DFT results

[r²SCAN] La3Pd13B2 (space group P6/mmm): mean net atomic charge of La from Bader analysis = 1.67 e, mean net atomic charge of Pd from Bader analysis = -0.40 e, mean net atomic charge of B from Bader analysis = 0.09 e
[r²SCAN] Ba2Pt3Si5 (space group Ibam): mean net atomic charge of Ba from Bader analysis = 1.24 e, mean net atomic charge of Pt from Bader analysis = -1.37 e, mean net atomic charge of Si from Bader analysis = 0.33 e
[r2SCAN+U] monoclinic NpRb₂Br₄Cl₂ (space group C2/m, no. 12): mean net atomic charge of Rb from Bader analysis = 0.89 e, mean net atomic charge of Np from Bader analysis = 2.23 e, mean net atomic charge of Br from Bader analysis = -0.66 e, mean net atomic charge of Cl from Bader analysis = -0.68 e
[r²SCAN] orthorhombic Zn₄LaSr (space group Imm2, no. 44): mean net atomic charge of Sr from Bader analysis = 1.30 e, mean net atomic charge of La from Bader analysis = 1.33 e, mean net atomic charge of Zn from Bader analysis = -0.66 e
[r²SCAN] monoclinic Cs₂S₂O₃·H₂O (space group C2/m, no. 12): mean net atomic charge of Cs from Bader analysis = 0.89 e, mean net atomic charge of H from Bader analysis = 0.58 e, mean net atomic charge of S from Bader analysis = 1.29 e, mean net atomic charge of O from Bader analysis = -1.38 e
[r²SCAN] tetragonal Ni₁₄FeSi (space group P4/mmm, no. 123): mean net atomic charge of Fe from Bader analysis = 0.53 e, mean net atomic charge of Ni from Bader analysis = -0.07 e, mean net atomic charge of Si from Bader analysis = 0.40 e
[r²SCAN] monoclinic V₂FeSe₄ (space group Cm, no. 8): mean net atomic charge of Fe from Bader analysis = 1.02 e, mean net atomic charge of V from Bader analysis = 1.35 e, mean net atomic charge of Se from Bader analysis = -0.93 e
[r²SCAN] trigonal BiBa₃Te₂O₉ (space group P3̄m1, no. 164): mean net atomic charge of Ba from Bader analysis = 1.62 e, mean net atomic charge of Bi from Bader analysis = 1.94 e, mean net atomic charge of Te from Bader analysis = 2.53 e, mean net atomic charge of O from Bader analysis = -1.32 e
[r²SCAN] orthorhombic AuPtCa₂ (space group Amm2, no. 38): mean net atomic charge of Ca from Bader analysis = 1.40 e, mean net atomic charge of Pt from Bader analysis = -1.54 e, mean net atomic charge of Au from Bader analysis = -1.25 e
[r²SCAN] monoclinic Y₆SiSe₅ (space group C2/m, no. 12): mean net atomic charge of Y from Bader analysis = 1.71 e, mean net atomic charge of Si from Bader analysis = -2.36 e, mean net atomic charge of Se from Bader analysis = -1.58 e
[r²SCAN] tetragonal Al₄Zn₅ (space group I4/mmm, no. 139): mean net atomic charge of Zn from Bader analysis = -0.36 e, mean net atomic charge of Al from Bader analysis = 0.45 e
[r²SCAN] Pt2AsTe (space group P-6m2): mean net atomic charge of Pt from Bader analysis = -0.35 e, mean net atomic charge of As from Bader analysis = 0.26 e, mean net atomic charge of Te from Bader analysis = 0.43 e
[r²SCAN] orthorhombic Cu₂CoZr₃ (space group Cmmm, no. 65): mean net atomic charge of Zr from Bader analysis = 1.30 e, mean net atomic charge of Co from Bader analysis = -1.42 e, mean net atomic charge of Cu from Bader analysis = -1.24 e
[r2SCAN+rVV10] monoclinic Bi₂AgGeTe₄ (space group P2/m, no. 10): mean net atomic charge of Ag from Bader analysis = 0.19 e, mean net atomic charge of Bi from Bader analysis = 0.64 e, mean net atomic charge of Ge from Bader analysis = 0.34 e, mean net atomic charge of Te from Bader analysis = -0.45 e
[r²SCAN] trigonal PdNaIO₆ (space group P312, no. 149): mean net atomic charge of Na from Bader analysis = 0.91 e, mean net atomic charge of Pd from Bader analysis = 1.53 e, mean net atomic charge of I from Bader analysis = 3.54 e, mean net atomic charge of O from Bader analysis = -1.00 e
[r²SCAN] monoclinic Yb₂CdB₂O₆ (space group C2/m, no. 12): mean net atomic charge of Yb from Bader analysis = 1.69 e, mean net atomic charge of Cd from Bader analysis = 1.30 e, mean net atomic charge of B from Bader analysis = 2.39 e, mean net atomic charge of O from Bader analysis = -1.57 e
[r2SCAN+rVV10] CsNpSnSe3 (space group P21/m): mean net atomic charge of Cs from Bader analysis = 0.80 e, mean net atomic charge of Np from Bader analysis = 1.78 e, mean net atomic charge of Sn from Bader analysis = 0.72 e, mean net atomic charge of Se from Bader analysis = -1.10 e
[r2SCAN+rVV10] monoclinic HfHg₃Se₂Cl₆ (space group P2₁/c, no. 14): mean net atomic charge of Hg from Bader analysis = 0.58 e, mean net atomic charge of Hf from Bader analysis = 2.50 e, mean net atomic charge of Se from Bader analysis = -0.12 e, mean net atomic charge of Cl from Bader analysis = -0.67 e
[r2SCAN+U+rVV10] Pb2Mn3O8 (space group C2/m): mean net atomic charge of Pb from Bader analysis = 1.44 e, mean net atomic charge of Mn from Bader analysis = 2.00 e, mean net atomic charge of O from Bader analysis = -1.11 e
[r2SCAN+rVV10] tetragonal Fr₂HF (space group I4₁/amd, no. 141): mean net atomic charge of Fr from Bader analysis = 0.83 e, mean net atomic charge of H from Bader analysis = -0.75 e, mean net atomic charge of F from Bader analysis = -0.90 e
[r²SCAN] orthorhombic MnCu₃S₄ (space group Pmn2₁, no. 31): mean net atomic charge of Cu from Bader analysis = 0.62 e, mean net atomic charge of Mn from Bader analysis = 1.18 e, mean net atomic charge of S from Bader analysis = -0.76 e
[r²SCAN] orthorhombic Cu₂Pd₃As (space group Cmmm, no. 65): mean net atomic charge of Pd from Bader analysis = -0.20 e, mean net atomic charge of Cu from Bader analysis = 0.25 e, mean net atomic charge of As from Bader analysis = 0.11 e
[r²SCAN] tetragonal Al₄InLa₅ (space group P4/mmm, no. 123): mean net atomic charge of La from Bader analysis = 1.12 e, mean net atomic charge of In from Bader analysis = -1.11 e, mean net atomic charge of Al from Bader analysis = -1.12 e
[r²SCAN] ScZr2Fe4Ge4 (space group Immm): mean net atomic charge of Sc from Bader analysis = 1.59 e, mean net atomic charge of Zr from Bader analysis = 1.49 e, mean net atomic charge of Fe from Bader analysis = -0.09 e, mean net atomic charge of Ge from Bader analysis = -1.06 e